Simulation summary

Compound  Symmetry  System  Method  Remark  Result  measured
cubic sodium molybdate  Fd-3m, no. 227  Ta_Mo, site fraction 1/4  DFT-PBEsol  -  total spin moment per cell 1 Bohr magnetons; maximum atom-resolved spin moment 0.183 Bohr magnetons  -
orthorhombic Pt2GeSi  Pmn21, no. 31  -  DFT (LDA)  -  a-axis lattice constant 3.614 Å; b-axis length 5.668 Å; c-axis lattice parameter 5.937 Å; density 13.40 g/cm^3; average nearest-neighbor distance 2.440 Å; shortest nearest-neighbor distance 2.403 Å  -
monoclinic SnPtTe4  P2/m, no. 10  -  optB88-vdW  -  average DOS within approximately ±0.4 eV of the Fermi level 0.391 states/eV per atom  -
tantalum metal  -  (110) thin film, ~14 Å thick  DFT (LDA)  -  average DOS within approximately ±0.2 eV of the Fermi level 1.283 states/eV per atom  -
tetragonal AgNiAl(110) slab  I4mm, no. 107  t_film = 4.2 Å  DFT-r2SCAN  -  calculated electronic band gap 0.00 eV  -
face-centered tetragonal indium(110) slab  -  t_film = 21.9 Å  DFT-PBEsol  doubtful: it includes the strain energy of another functional's geometry  surface energy per unit area 0.55 J/m^2  In (I4/mmm): mean surface energy 0.63 J/m² (generally measured just below the melting point)
tetragonal Co2NiSi6  I4/mmm, no. 139  Si_Co^0, 45-atom simulation cell, with respect to the elemental phases  DFT (LDA)  doubtful: it includes the strain energy of another functional's geometry  E_f 2.52 eV  -
hexagonal Zr2TaC  P63/mmc, no. 194  -  DFT-PBEsol  -  average DOS within approximately ±0.4 eV of the Fermi level 0.808 states/eV per atom  -